BLYP predicts that NiCu<sub>6</sub>Zn (P4/mmm) (biaxial ε<sub>∥</sub> = +0.75%, (001) plane) has a computed energy gap of 0.00 eV.

AM05 gives Co2PdFe9 (P4/mmm) a near-Fermi-level density of states (DOS, window half-width ≈ 0.4 eV) of 0.798 states/eV per atom, a spin polarization around the Fermi energy of -29.19 % and a largest single-site spin moment (m<sub>max</sub>) of 2.662 Bohr magnetons.

DFT-LDA predicts that Fe<sub>4</sub>CoGa<sub>2</sub> (R-3m) has an E<sub>form</sub> of -0.16 eV atom⁻¹.

r2SCAN meta-GGA gives Li<sub>3</sub>VS<sub>3</sub>Te (R3m) (remark: without LO-TO splitting) a highest phonon wavenumber at q = 0 (without LO–TO splitting) of 517 cm^-1.